Calculated properties

| Compound | Symmetry | Case | Functional | Remark | Specific surface energy [J/m2] |
|---|---|---|---|---|---|
| BaBiHMg | P4/nmm, No. 129 | (100) slab, thickness t = 9.4 Å | HSE06 | - | 0.58 |
| Al2IrLa | Cmcm, No. 63 | (110) slab, thickness t = 7.8 Å | optB88-vdW | doubtful: it includes the strain energy of another functional's geometry | 1.56 |
| IrLa3Pt2 | C2/m, No. 12 | (100) slab, thickness t = 13.7 Å | r2SCAN | - | 1.03 |
| RhCoAl2 | Fm-3m | (110) surface, 16.4 Å film | MS-B86bl | doubtful: it includes the strain energy of another functional's geometry | 2.15 |
| Cu2MoNi | P4mm, No. 99 | (110) slab, thickness t = 3.7 Å | PET-OMat-S (machine-learned potential) | - | 1.98 |
| CoNiTiZn | F-43m, No. 216 | (110) slab, thickness t = 6.1 Å | LDA | doubtful: it includes the strain energy of another functional's geometry | 2.29 |
| C2Hf3S2Sc | P3m1, No. 156 | (11-20) slab, thickness t = 8.4 Å | HSE06 | doubtful: it includes the strain energy of another functional's geometry | 2.38 |
| Ba2CuZn | R3m, No. 160 | (11-20) slab, thickness t = 4.5 Å | r2SCAN | - | 0.49 |
| F8SiSr2 | C2/m, No. 12 | (001) slab, thickness t = 13.1 Å | r²SCAN+SOC | doubtful: it includes the strain energy of another functional's geometry | 0.60 |
| In2NZr4 | I41/amd, No. 141 | (101) slab, thickness t = 8.7 Å | SevenNet-l3i5 (machine-learned potential) | - | 1.19 |
| BiInSn | P3m1, No. 156 | (11-20) slab, thickness t = 6.8 Å | r²SCAN+SOC | doubtful: it includes the strain energy of another functional's geometry | 0.23 |
| FePt2 | I4/mmm | (001) surface, 17.0 Å film | HSE12s | doubtful: it includes the strain energy of another functional's geometry | 1.35 |
| Mo2Ru5 | R-3m, No. 166 | (11-20) slab, thickness t = 4.0 Å | r2SCAN | - | 2.78 |
| Co2PtTe6 | P-31m, No. 162 | (11-20) slab, thickness t = 10.0 Å | HSE03 | doubtful: it includes the strain energy of another functional's geometry | 0.79 |
| Nb3Pt2Ti4 | P-3m1, No. 164 | (0001) slab, thickness t = 8.4 Å | LDA | doubtful: it includes the strain energy of another functional's geometry | 3.85 |
| Ni2ScZr | Fm-3m, No. 225 | (110) slab, thickness t = 11.1 Å | r²SCAN+rVV10 | doubtful: it includes the strain energy of another functional's geometry | 1.68 |